Relaxed structures from a DFT study of the reaction Si3H8* → SiH3SiH2SiH2* + H* on Si-terminated MnP-type RhSi(011) (axes b < a < c) precovered with 4.4 CH2CHCH2 per nm²

They can include metastable forms and reference structures, such as a clean host or a free molecule. Learned potentials proposed many of the starting structures, and made any amorphous part.

A slab (C21H35Rh48Si48), relaxed in rev-vdW-DF2 with the first 48 atoms held:
152
Lattice="13.2151 0 0 -5.5688 11.9845 0 0 0 27.5" pbc="T T F"
Si 12.645 1.027 6
Si 5.431 1.414 6
Si 7.949 4.023 6
Si 0.735 4.41 6
Si 3.253 7.019 6
Si 9.255 7.406 6
Si -1.443 10.016 6
Si 4.559 10.403 6
Rh 10.353 0.718 6.726
Rh 1.421 2.201 6.726
Rh 5.657 3.714 6.726
Rh 9.94 5.197 6.726
Rh 0.961 6.71 6.726
Rh 5.244 8.194 6.726
Rh -3.735 9.707 6.726
Rh 0.548 11.19 6.726
Rh 3.475 0.243 6.992
Rh 7.711 1.756 6.992
Rh -1.221 3.239 6.992
Rh 3.015 4.752 6.992
Rh 7.298 6.235 6.992
Rh -1.681 7.748 6.992
Rh 2.602 9.231 6.992
Rh 6.838 10.744 6.992
Si 3.701 2.543 7.718
Si 9.702 2.93 7.718
Si -0.995 5.539 7.718
Si 5.006 5.926 7.718
Si 7.524 8.535 7.718
Si 0.31 8.922 7.718
Si 2.828 11.531 7.718
Si -4.386 11.918 7.718
Si 0.161 2.173 8.795
Si 6.162 2.559 8.795
Si 8.68 5.169 8.795
Si 1.466 5.556 8.795
Si 3.984 8.165 8.795
Si -3.23 8.552 8.795
Si -0.712 11.161 8.795
Si 5.289 11.548 8.795
Rh 6.848 0.35 9.521
Rh 11.084 1.863 9.521
Rh 2.152 3.346 9.521
Rh 6.388 4.859 9.521
Rh -2.544 6.343 9.521
Rh 1.692 7.856 9.521
Rh 5.975 9.339 9.521
Rh -3.004 10.852 9.521
Rh 4.229 1.395 9.737
Rh 8.449 2.937 9.74
Rh -0.464 4.399 9.709
Rh 3.757 5.938 9.738
Rh 3.372 10.378 9.686
Rh 7.561 11.918 9.709
Rh 8.038 7.378 9.764
Rh -0.946 8.939 9.803
Si 9.114 0.719 10.449
Si 1.115 10.075 10.404
Si 1.942 1.073 10.485
Si 4.41 3.674 10.481
Si 10.466 4.091 10.455
Si -0.278 6.705 10.526
Si 5.738 7.09 10.54
Si 8.235 9.707 10.467
Si 6.924 3.663 11.605
Si 4.774 9.365 11.645
Si 5.604 0.446 11.72
Si 11.627 0.797 11.69
Si 0.885 3.422 11.69
Si 9.457 6.369 11.656
Si 2.238 6.774 11.681
Si -2.507 9.799 11.7
Rh 2.4 9.143 12.135
Rh 3.258 0.169 12.241
Rh 7.687 1.465 12.206
Rh -1.429 3.16 12.154
Rh 2.94 4.547 12.16
Rh 6.831 10.562 12.174
Rh 0.648 1.133 12.415
Rh 9.092 4.029 12.441
Rh 7.161 6.072 12.373
Rh -1.766 7.535 12.371
Rh 8.803 8.581 12.433
Rh -0.262 10.141 12.355
Rh 4.127 11.543 12.355
Rh 0.276 5.62 12.503
Rh 4.939 2.584 12.633
Rh 4.472 7.139 12.592
Si 5.133 4.926 12.846
Si 0.574 7.978 13.232
Si 6.543 8.387 13.25
Si 9.924 1.845 13.295
Si 2.569 2.334 13.283
Si -2.037 5.231 13.267
Si -4.244 10.935 13.315
Si 1.876 11.229 13.275
C 8.881 4.7 14.521
C 7.87 5.752 14.475
C -1.611 7.855 14.53
C -0.644 10.147 14.476
H -1.709 10.397 14.491
H 3.762 8.889 14.614
H 8.261 6.735 14.766
C 4.453 8.064 14.815
H -2.566 8.315 14.826
C -0.402 8.709 14.796
H 6.422 2.525 14.943
C 5.396 2.887 14.911
H 8.497 3.743 14.902
H 2.85 6.619 14.877
H 6.13 11.86 14.94
H 4.553 0.932 15.014
C 4.332 2.002 15.007
C 10.27 5.084 14.97
H 6.953 5.509 15.022
C 3.924 6.799 14.952
H -1.478 6.899 15.033
C 10.536 1.729 15.141
H 11.395 2.425 15.115
C 5.882 8.431 15.065
H -0.097 10.871 15.077
C 2.91 2.421 15.176
C 2.21 11.079 15.182
H 3.317 11.059 15.168
H 5.243 3.917 15.251
C -4.44 10.978 15.259
H 0.704 0.007 15.395
H 4.517 6.007 15.417
H 10.747 4.281 15.548
H 5.975 9.431 15.505
H 1.87 10.093 15.537
H 7.966 10.26 15.47
C 11.034 0.412 15.629
H 2.802 3.446 15.559
H 10.252 5.987 15.598
H 6.396 7.699 15.708
H 7.738 1.181 15.836
H 2.312 1.721 15.771
H 9.793 2.15 15.841
H 0.079 8.527 15.777
C 7.339 0.19 16.079
C -3.322 10.771 16.215
H -2.538 11.537 16.234
C 5.186 11.862 16.823
C 6.515 0.071 17.129
H -3.98 8.951 17.093
C -3.219 9.736 17.059
H 5.612 10.907 17.138
H 0.533 11.087 17.424
H 10.085 0.372 17.531
H 6.23 0.935 17.73
H -2.373 9.636 17.74
